DFT results

HSE06 predicts that the W_{Al} defect in wurtzite AlN (charge +2, spin 1/2, about Cs symmetry, nucleus: Al with 4 N at 1.86 to 1.95 Å, 3.21 Å from the atom with the most spin, mean of 2 alike) (remark: the isotropic part lacks core polarization) has a ²⁷Al isotropic hyperfine coupling constant of 8.91 MHz and a b(²⁷Al) = (A∥ − A_iso)/2 of 1.07 MHz.

HSE06 gives Ga on Al's site next to La on Al's site in alpha-Al2O3 (space group R-3c) (charge +2, spin 1, about C1 symmetry, nucleus: Al with 6 O at 1.78 to 2.24 Å, 6.63 Å from the atom with the most spin) (remark: the isotropic part lacks core polarization) a ²⁷Al isotropic hyperfine coupling constant of -9.98 MHz and a b(²⁷Al) = (A∥ − A_iso)/2 of -0.22 MHz.